## VSnS4 [C2/m], sheet, 2 layers
HSE06 results
maximum atom-resolved spin moment: 1.131 μ_B

## Pd2SiGe(010) slab [Pmc21, orthorhombic], 6.2 Å film
GGA-PBE results
remark: doubtful
D(E) averaged from about 0.2 eV below to about 0.2 eV above EF: 0.342 states/eV per atom